Calculated properties

a vacant O site with 2 N occupying 2 adjacent O sites, near the amorphous Al2O3/amorphous InGaZn4O7 interface (0.1 Å deep in a-Al2O3, measured from interface 1) was studied in TASK (remark: one site in one model; shallow levels aren't counted; involves a charge at which two N have bonded as N2 or its anion; the defect moves or rebonds away from this site; includes a wider rearrangement of the stack), where its most stable defect charge state with the Fermi energy at the amorphous InGaZn4O7 valence-band edge equals 6 e.